{"compound": "Na2Mg3SnAs4", "space_group": "Cm, #8", "method": "r2SCAN+rVV10", "V/N [Å3/atom]": 23.9}
{"compound": "MnRhS4", "space_group": "P2_1/c, #14", "method": "r²SCAN", "V/N [Å3/atom]": 14.2}
{"compound": "RbBaBiBr6", "space_group": "P-31c, #163", "method": "r2SCAN+rVV10", "V/N [Å3/atom]": 41.1}
{"compound": "DyV6Sn6", "space_group": "P6/mmm, #191", "method": "r²SCAN", "V/N [Å3/atom]": 18.4}
{"compound": "LaZnIn3", "space_group": "I-4m2, #119", "method": "r²SCAN", "V/N [Å3/atom]": 25.4}
{"compound": "VNi2PdPt", "space_group": "P2_1/m, #11", "method": "r²SCAN", "V/N [Å3/atom]": 12.8}
{"compound": "RbRhS2", "space_group": "R-3m, #166", "method": "r²SCAN", "V/N [Å3/atom]": 21.1}
{"compound": "BiSbTe3", "space_group": "P2_1/m, #11", "method": "r2SCAN+rVV10", "V/N [Å3/atom]": 35.5}